- adsorbed SiCl<sub>3</sub> on Si-terminated NbSi<sub>2</sub>(10-12): rev-vdW-DF2 d(Si_ads–Nb_surf), shortest 2.60 angstrom, d(Cl_ads–Nb_surf), shortest 2.86 angstrom, longest chlorine-silicon bond length in the adsorbate 2.23 angstrom